HSE gives SrBi2O6 (P-31m) (at 5 GPa) an average electron effective mass of 0.40 mₑ.
GGA-PBEsol gives Mg2SnO3 (P2/m) a R at 589 nm of 24.40 %, a real refractive index (589 nm) of 2.705, an imaginary refractive index (589 nm) of 0.765, a real refractive index (193 nm) of 1.699 and an imaginary refractive index (193 nm) of 1.269.
PET-OMat-S (machine-learned potential) gives Sc5PtAu4 intermetallic (P4/mmm) a formation energy per atom of -0.9 eV atom⁻¹.
HISS gives K3Ag3SbAs (R3m) (at 3 GPa) a computed energy gap of 1.7 eV.
mBEEF predicts that bromoform (CHBr3) (P63) (remark: doubtful) has an average electron effective mass of 2.23 mₑ.
SOGGA11 predicts that Al7As3Sb4 (R3) (remark: doubtful: it includes the strain energy of another functional's geometry) has a formation energy per atom of -0.4 eV atom⁻¹.
HSE06+D3(BJ) predicts that C2I4O2Pt2 (C2/c) has a computed energy gap of 2.6 eV.
r²SCAN predicts that Ag2PbSSe2 (Cmc21) has a volume per atom of 28 Å³/atom.
PET-OMat-S (machine-learned potential) predicts that Ti2NbNi3 intermetallic (Amm2) has a modulus of rigidity (Hill average) of 35.75 GPa, a modulus of elasticity (Hill average) of 99.35 GPa, a Poisson's ratio (Voigt–Reuss–Hill average) of 0.390, a polycrystalline P-wave velocity of 5.223 km s⁻¹, a transverse elastic wave velocity in the polycrystal of 2.222 km s⁻¹ and an elastic Debye temperature θD of 310.7 K.
GGA-PBEsol gives ordered NaTaSe1.5S0.5 (P3m1) ((0001) biaxial strain, ε = +1%) an average electron effective mass of 0.49 mₑ.
vdW-DF-C09 predicts that Hf6RhGa2 (P-62m) (on the lattice of Hf6RhSn2) has an average DOS within approximately ±0.2 eV of the Fermi level of 1.124 states/eV per atom.
WC predicts that alpha-CTa2 (P-3m1) has an average DOS within approximately ±0.2 eV of the Fermi level of 0.242 states/eV per atom and a mean Fermi speed of 4.415 10⁵ m/s.
GGA-PBEsol gives SrCu2GeO4 (I-42m) a mass per unit volume of 5.892 g cm⁻³, an average nearest-neighbor distance of 1.961 angstrom, a unit-cell edge length a of 5.417 angstrom, a c lattice constant of 6.749 angstrom and a mean bond length between the O site and its 3 nearest neighbours of 1.976 angstrom.
MACE-MPA-0 (machine-learned potential) gives GaFeTa2O8 (gallium iron tantalum oxide) (Cm) a modulus of rigidity (Hill average) of 59.89 GPa, a modulus of elasticity (Hill average) of 160.2 GPa, a Poisson's ratio (Voigt–Reuss–Hill average) of 0.338, a polycrystalline P-wave velocity of 6.129 km s⁻¹, a transverse elastic wave velocity in the polycrystal of 3.033 km s⁻¹ and an elastic Debye temperature θD of 430.2 K.
HSE predicts that SrLi2Pd intermetallic (Cmcm) has an average DOS within approximately ±0.2 eV of the Fermi level of 0.331 states/eV per atom, a modulus of rigidity (Hill average) of 13.56 GPa, a modulus of elasticity (Hill average) of 34.65 GPa, a Poisson's ratio (Voigt–Reuss–Hill average) of 0.278, a polycrystalline P-wave velocity of 3.503 km s⁻¹ and a transverse elastic wave velocity in the polycrystal of 1.943 km s⁻¹.
r²SCAN gives Ca2PdAu3In2 (P3m1) (+1% biaxial strain in the (0001) plane) a computed energy gap of 0.0 eV.
r²SCAN gives Ta2Mn3Al (P4/mmm) a formation energy per atom of -0.1 eV atom⁻¹.
r2SCAN+rVV10 gives PdGeO3 (C2/m) an average electron effective mass of 1.31 mₑ.
HSE gives Nb2Co2SiGe (P-4m2) (+2.4% uniaxial strain along [001]) a volume per atom of 15 Å³/atom.
HSE gives ordered HfRhSb0.75As0.25 (P-43m) (at the lattice parameters of Ti4Rh4Sb3As) a computed lowest direct bandgap of 1.723 eV and a reciprocal of the direction-averaged inverse hole effective mass of 0.332 mₑ.
SG4 gives Zr5Si4 (zirconium silicide) (R-3m) ((0001) biaxial strain, ε = +2.25%) a volume per atom of 20 Å³/atom.
r²SCAN gives Y4Sb3Te (Pmm2) a mass per unit volume of 5.746 g cm⁻³, an average nearest-neighbor distance of 3.111 angstrom, a unit-cell edge length a of 4.370 angstrom, a lattice constant b of 7.415 angstrom, a c lattice constant of 7.567 angstrom and a mean bond length between the Te site and its 6 nearest neighbours of 3.167 angstrom.
PBE0@PBE gives indium trifluoride (R-3c) ((0001) biaxial strain, ε = -2%) a computed lowest direct bandgap of 7.219 eV. When unstrained InF3 (R-3c) is measured, the band gap is 8.2 eV.
SevenNet-l3i5 (machine-learned potential) predicts that LuNi2 Laves phase (Fd-3m) has a formation energy per atom of -0.5 eV atom⁻¹.